Task: estimate the LAK + Boltzmann transport with a constant mean free path result for NbIr3 (Pm-3m) (r2SCAN structure) (remark: not checked against measurements).
Answer: transverse orbital magnetoresistance Δρ/ρ (averaged over three axes, with field times mean free path at 100 T nm) 0.37 %, transverse orbital magnetoresistance Δρ/ρ (averaged over three axes, with field times mean free path at 1000 T nm) 23 %, longitudinal orbital magnetoresistance Δρ/ρ (averaged over three axes, with field times mean free path at 100 T nm) 0.044 % and longitudinal orbital magnetoresistance Δρ/ρ (averaged over three axes, with field times mean free path at 1000 T nm) 1.1 %

Task: estimate the r²SCAN molecular dynamics result for one impact of a neutral 50 eV Ar atom on initially bare Si(100), with buckled dimers (p(2×2)), after adding 13.5 F per nm² (incident at 75° from the normal, on a line that passes 1.42 Å from F 0.9 Å above the top and 1.69 Å from F 0.3 Å above the top, slab at 0 K, depths below the host's highest atom, negative above it) (remark: one trajectory, not a mean).
Answer: gain in potential energy (at 0.8 fs) -0.02 eV, gain in potential energy (at 5 fs) -0.03 eV, gain in potential energy (at 9.2 fs) 0.00 eV, gain in potential energy (at 13.4 fs) 0.21 eV, gain in potential energy (at 17.6 fs) 0.67 eV and gain in potential energy (at 21.8 fs) 0.91 eV

Q: What does r²SCAN give for the fcc Cu(001) / 7 Cl atoms per nm² / fcc Cu(001) junction (listed from the bottom up, close-packed rows parallel) (remark: an idealized interface)?
A: The mean Bader charge of the interlayer's Cl atoms is -0.61 e and the shortest Cl-Cu distance is 2.43 Å.

Task: estimate the transition-state theory on rev-vdW-DF2//r²SCAN+rVV10 result for MoO2Cl2 adsorbed on a full inhibitor layer of pivalic acid (bound by tBuCOOH + OH* → C5H9O2* + H2O; 3.6 per nm²), less one molecule per cell, on a-Al2O3 slab with 7.2 surface OH per nm² (1.11 nm² of surface per supercell) (remark: not checked against measurements; one patch of a glass that a learned potential made; the slab has a lower form; with estimated vibrations).
Answer: Arrhenius activation energy of molecular desorption (400 °C) 0.76 eV, log10 of the rate constant of molecular desorption in s⁻¹ (250 °C) 9.9, log10 of the rate constant of molecular desorption in s⁻¹ (400 °C) 11.6 and log10 of the rate constant of molecular desorption in s⁻¹ (550 °C) 12.6

Q: What does r²SCAN+rVV10 give for the reaction Al(py)2* + 3 F* → AlF3(py)2(g) (py = pyridine) at the added Al atom (originally bonded to 5 F) on α-AlF3(01-12) with one added AlF3 unit (1.92 nm² cell) (remark: not checked against measurements; a state may be metastable; crowded by its periodic images)?
A: The desorption energy of the etch product is 3.82 eV.

Q: What does r²SCAN+rVV10 give for a C dangling bond (backed by three C) near the interface of SiO2 on diamond(111) (0.8 Å into the diamond from interface 2, total charge 0, reaction: C• + H2 → C-H + H) (remark: one path at one site in one model; not checked against measurements)?
A: The forward barrier is 0.06 eV, the reverse barrier is 0.26 eV and the reaction energy (final less initial state) is -0.20 eV.

Q: What does ωB97M-V//ωB97X-D3(BJ) give for the gas-phase dissociation InMe(SH)⁺ → In(SH) + CH3⁺ (remark: not checked against measurements)?
A: The dissociation energy at 0 K is 4.08 eV.

Task: estimate the ωB97X-D3(BJ) result for gaseous VF4 (name: vanadium tetrafluoride) (remark: a structure keeps a stray imaginary mode).
Answer: V-F distance (center to ligand) 1.718 Å, smallest F-V-F angle 106 degrees and largest F-V-F angle 116 degrees

Q: What does PBEsol on rescaled r²SCAN geometries give for a suspended (110)-oriented film, 0.68 nm in thickness, of MoSi2 (No. 139) (3-atomic-layer slab, ordered F adsorption on the top side at a coverage of 5.6 × 10¹⁴ atoms/cm², conduction along [1-10] at 300 K) (remark: not checked against measurements)?
A: The ballistic conductance per width is 4.41 G₀/nm, the ballistic conductance per cross-sectional area is 0.504 ×10¹⁵ S/m², the ratio to the bulk's ballistic conductance per area is 4.15, the ratio to the bulk's conductivity (at the same constant relaxation time) is 2.75 and the ratio to the clean film's ballistic conductance (along the same crystal direction) is 0.775.

Task: estimate the ωB97M-V//r²SCAN+rVV10 result for an inhibitor layer of butanethiol (bound by BuSH + NH2* → C4H9S* + NH3) on NH2/NH-terminated amorphous Si3N4 (4.3 NH2/nm², 4.3 NH/nm²) (1.16 nm² of surface per supercell) (remark: r2SCAN+rVV10 missed its lab check on layers' densities and losses; one patch of a glass that a learned potential made; the slab has a lower form; this layer may not form).
Answer: saturation coverage (until sites run out or further molecules gain over 0.5 eV less than the first) 3.4 molecules per nm²

Task: estimate the r²SCAN result for an In atom (bonded to 6 O at 2.07 to 2.33 Å) in a-InZnO (In:Zn = 5:1) (undefected host, quenched structure no. 2) (remark: such values missed their lab check, which had only other elements; a learned potential made the glass).
Answer: quadrupole coupling C_Q of ¹¹⁵In -185 MHz and field-gradient asymmetry η 0.61

Q: What does r²SCAN+rVV10 give for the band of the O-H stretch of OH bonded to two Zn (the lower in wavenumber of 2 such; one mode per cell) on a-InGaZnO4 with 6.9 surface OH sites per nm² (computational cell 1.2 nm² in area) (remark: such values missed their lab check in r2SCAN+rVV10; one small patch, and a learned potential made the glass)?
A: The harmonic wavenumber is 3763 cm-1, the anharmonic wavenumber (Morse estimate) is 3574 cm-1 and the harmonic wavenumber with D in place of H is 2740 cm-1.

Task: estimate the PBEsol result for wurtzite GaN doped with Ti (12.5% of cation sites), charge-compensated by cation vacancies (4.17% of cation sites) (σ = 0, monodomain, single SQS configuration, Ga40Ti6N48) (remark: not checked against measurements).
Answer: piezoelectric constant e33 0.94 C/m², piezoelectric constant e31 -0.33 C/m², piezoelectric constant e15 -0.23 C/m² and piezoelectric constant e31,f of a clamped film -0.63 C/m²

Task: estimate the PBE0-D3(BJ)/SMD//B3LYP-D4 with 12 explicit outer waters result for the formation of [Ti(C2H7O7P2)(OH)(H2O)3]²⁺ from [TiO(H2O)5]²⁺ and C2H8O7P2 with release of 2 H2O in aqueous solution (ligand, in any protonation state: 1-hydroxyethane-1,1-diphosphonate) (remark: not checked against measurements, and ωB97M-V/SMD's mean absolute error on binding constants is 1.8 log units).
Answer: log10 of the equilibrium constant at 25 °C 3.1

Task: estimate the r²SCAN ΔSCF on r²SCAN+rVV10 geometries result for a Cl atom (in Cl3GeH2HfO3; bonded to Hf; accepting an H bond from O; one of 3 alike) of the adsorbed product of the step Ge-O-H* + HfCl4 → Ge-O-HfCl3* + HCl (earlier: GeCl4 binds at O-H and loses Cl as HCl, then H2O replaces the grafted group's Cl with OH, releasing HCl (three times)) on α-cristobalite SiO2(101) with 4.9 single silanols per nm² (coverage 0.61 per nm²) (remark: not checked against measurements; the product may have lower forms).
Answer: core-level Cl 2p3/2 binding-energy shift (relative to Cl bonded to Hf in gaseous HfCl4) -1.57 eV, initial-state part of the Cl 2p3/2 shift (relative to Cl bonded to Hf in gaseous HfCl4) -0.84 eV and final-state (screening) part of the Cl 2p3/2 shift (relative to Cl bonded to Hf in gaseous HfCl4) -0.73 eV

Task: estimate the ωB97M-V/SMD//B3LYP-D4 with no outer waters result for the aqueous conversion of [Ni(OH)3(H2O)3] (octahedral, doublet) to [Ni(OH)3(H2O)2] (square pyramidal, doublet) (H₂O(l) used to balance the equation) (remark: not checked against measurements).
Answer: standard Gibbs energy change at 25 °C 3.4 kJ/mol

Q: What does rev-vdW-DF2 on r²SCAN+rVV10 geometries give for one Ga atom on free-standing pristine monolayer 1T-HfS2 (remark: the same calculation in r2SCAN+rVV10 missed its lab check; may not be converged)?
A: The energy relative to the free atom (at the transition state for passing through) is 1.88 eV.

Q: What does B2GP-PLYP-D3(BJ)//ωB97X-D3(BJ) give for the gas-phase ion-pair formation e⁻ + Hf(iPr)(OMe)3 → Hf(OMe)3⁺ + iPr⁻ + e⁻ (remark: not checked against measurements)?
A: The thermochemical threshold energy at 0 K is 9.22 eV.

Q: What does RPBE//r²SCAN+rVV10 give for an inhibitor layer of 1,3-dimethylimidazol-2-ylidene (bound by IMe → C5H7N2* + ½ H2) on clean TiN(100) surface (1.78 nm² of surface per supercell) (remark: r2SCAN+rVV10 missed its lab check on layers' densities and losses)?
A: The saturation coverage (until sites run out or further molecules gain over 0.5 eV less than the first) is 2.8 molecules per nm².

Task: estimate the HISS result for a near-interface Si dangling bond backed by three N, Si3N4 on the polar faces of GaN (5.1 Å into the amorphous Si3N4 from interface 2, the N face, (000-1), of GaN against Si3N4, total charge 0, reaction: Si• + NH3 → Si-NH2 + H) (remark: one path at one site in one model; the bonds that change differ from those named; the released atom ends up bonded, not free; a carrier stays in the bands, so the reacting atoms have another charge; not checked against measurements).
Answer: forward barrier 0.92 eV, reverse barrier 0.93 eV and reaction energy (final less initial state) -0.01 eV

Task: estimate the RPBE//rev-vdW-DF2 result for the reaction SiHN(CH3)2* → SiN(CH3)2* + H* on Si-terminated TiSi(210) (axes b < c < a).
Answer: activation barrier from the adsorbed reactant 0.61 eV

Q: What does optB88-vdW//rev-vdW-DF2 give for SiICH3 adsorbed on Si-terminated Mo3Si(110) (remark: the same calculation in rev-vdW-DF2 missed its lab check)?
A: The formation energy (against CH4(g), SiH4(g), HI(g) and H2(g)) is -1.76 eV.

Task: estimate the PBEsol result for a random distribution of C on the N sublattice of TaN (No. 225) (N-site fraction 12%, overall site fraction 5.8/100) (remark: the perfect host distorts too).
Answer: typical distance from C to the nearest C 3.08 Å, typical distance from C to the nearest N 2.99 Å, typical distance from C to the nearest Ta 2.14 Å, typical distance from N to the nearest N 2.90 Å, typical distance from N to the nearest Ta 2.18 Å and typical distance from Ta to the nearest Ta 2.88 Å

Task: estimate the rev-vdW-DF2 result for atomic Co adsorbed on Co/Si-terminated CoSi(100) precovered with 12.8 Si per nm² (slab area 1.56 × 10⁻¹⁴ cm² per cell) (remark: the surface itself rearranges; the layer rearranges into a higher form than its reference, and a lower one may exist).
Answer: shortest bond from adsorbate Co to surface Si 2.22 Å